Calculated properties

HSE03 run on Sc2CrC2 (C2/m), (001) surface, 5.5 Å film (remark: doubtful: it includes the strain energy of another functional's geometry) finished: surface energy γ = 1.9 J/m^2
SCAN run on orthorhombic I4Li2Mg (#65), Te_{I} (5-fold site), 1/16 substitution finished: calculated largest energy gap near the Fermi level = 2.704 eV, calculated E_LUMO − E_HOMO = 0.557 eV
r²SCAN+SOC run on MgRuAs (Pnma) finished: D(E) averaged from about 0.4 eV below to about 0.4 eV above E_F = 0.422 states/eV per atom
LDA+U run on orthorhombic ZnGeN2 (Pna21), V substituting for Ge, 1 in 8 (remark: doubtful) finished: calculated largest energy gap near the Fermi level = 1.591 eV; vs lab value: ZnGeN2 (Pna21): band gap = 3.4 eV (vapor-liquid-solid grown, photoluminescence)
DFT-LDA run on Cd2Zn2Se3Te (C2), As substituting for Te, 1 in 4 (remark: doubtful: it includes the strain energy of another functional's geometry) finished: substitutional energy = 1.4 eV
PBEsol+DMFT run on MgMnZn4Se6 (P-6) finished: largest long-lived d-shell local moment in the paramagnetic state = 4.805 Bohr magnetons, largest instantaneous d-electron local moment = 4.825 Bohr magnetons
DFT (PBEsol) run on rhombohedral AgMg4SrZn2 (#166), Zn_{i}^0, 32-atom cell, chemical potentials of the pure elements finished: defect formation enthalpy ΔH_f = -0.5 eV
r²SCAN+rVV10 run on monoclinic BiSbSnTe4 (#10), nanosheet, number of layers: 2 finished: electron affinity χ = 4.3 eV
DFT (r2SCAN) run on trigonal CoNi2Si4Ti2 (#156) finished: ΔH_f = -0.6 eV per atom
PET-OMAD-S (machine-learned potential) run on monoclinic As6BGa3In2 (#6) finished: V/N = 23 Å3/atom
HSEsol run on rhombohedral CrV4 (#166) finished: D(E) averaged from about 0.2 eV below to about 0.2 eV above E_F = 1.003 states/eV per atom
DFT (r2SCAN) run on monoclinic Ge2SSb4Te7 (#6), nanosheet, layer number N = 1 (remark: doubtful) finished: ionization energy = 5.6 eV
HISS run on Ir5Mn, slab model of the (010) surface, ca. 11 Å thick, outermost iridium exchanged for platinum (remark: doubtful) finished: work function = 5.4 eV
hybrid DFT (HSE06) run on MgIn2Po4 (I-4) finished: calculated largest energy gap near the Fermi level = 1.001 eV, calculated E_LUMO − E_HOMO = 1.001 eV
hybrid DFT (HSE06) run on tetragonal ordered Ba0.25Ca0.75Se (#123), (110)-oriented surface, thickness t = 12.2 Å finished: electron affinity χ = 2.0 eV
BEEF-vdW run on TiCr6P4 (P-6m2), As substituting for P (6-fold site), 25% As finished: D(E) averaged from about 0.4 eV below to about 0.4 eV above E_F = 0.984 states/eV per atom, spin polarization ratio near the Fermi energy = 2.62 %, total magnetic moment per cell = 0.335 Bohr magnetons, max. atomic spin moment m_s = 0.709 Bohr magnetons
r²SCAN+rVV10 run on orthorhombic ordered Mg0.5Cd0.5O (#59), (100)-oriented surface, thickness t = 9.4 Å finished: calculated bandgap = 0.7 eV
hybrid DFT (HSE06) run on rhombohedral AsBa2Pt6Si (#166), (11-20)-oriented surface, thickness t = 6.7 Å finished: D(E) averaged from about 0.2 eV below to about 0.2 eV above E_F = 0.399 states/eV per atom
DFT (PBEsol) run on vysotskite (PdS) (P42/m), Sc substituting for Pd (site 3 of 3), 1 in 16 finished: calculated E_LUMO − E_HOMO = 0.000 eV
HSEsol run on La2RhIn8 (P4/mmm), Ag substituting for In (site 2 of 3), 12.5% Ag (remark: doubtful: the average over energy may be far from the value at the Fermi level itself, and can even change the other way) finished: D(E) averaged from about 0.4 eV below to about 0.4 eV above E_F = 0.332 states/eV per atom
PET-OMAD-S (machine-learned potential) run on orthorhombic BaLa2Ni2O8Sr (#38) (remark: doubtful: the cell and its end members may not have kept one structure) finished: SrLaNiO4–BaLaNiO4 mixing energy (Cmcm endmembers as reference) = 2.986 meV/atom
DFT (PBEsol) run on trigonal Ga2Pt2Rh (#164), (10-11)-oriented surface, thickness t = 8.8 Å finished: work function = 5.1 eV
MS-B86bl run on Ti5Si3 (P63/mcm), Sn substituting for Si, 1 in 12 finished: D(E) averaged from about 0.4 eV below to about 0.4 eV above E_F = 0.669 states/eV per atom
PBEsol+DMFT run on Co5CuGa4 (P4/mmm), (110) surface, 4.0 Å film finished: largest long-lived d-shell local moment in the paramagnetic state = 1.061 Bohr magnetons, largest instantaneous d-electron local moment = 1.640 Bohr magnetons, quasiparticle mass renormalisation = 2.651